Computed values

crystal  symmetry  theory  absorption of a small sphere in water (400 to 700 nm) [μm²/μm³]  absorption of a small sphere in water (700 to 1350 nm) [μm²/μm³]
CaIn2Bi2  Cmcm  r2SCAN+rVV10  12  3.2
AuPd3Ca  Imma, orthorhombic  DFT-r2SCAN  21  6.0
BiNi2Ho5  I4/mcm, tetragonal  DFT-r2SCAN  19  6.1
Sr2Ag5Al3  Ibam  DFT-r2SCAN  24  4.0